| Compound | Space group | Functional | Remark | E_mix (ref. AlInO3 and GaInO3, both R3c) [meV/atom] |
|---|---|---|---|---|
| AlGaIn2O6 (aluminum gallium indium oxide) | R3 | LAK | doubtful: it includes the strain energy of another functional's geometry | 3.926 |